Simulation summary

CuRh5Ti4 (P4/mmm, No. 123), neutral vacant rhodium site (Vac_{Rh}) (site 1 of 3), 40-atom cell, from the pure elements / r2SCAN+SOC (remark: doubtful: it includes the strain energy of another functional's geometry) / E_f: 2.09 eV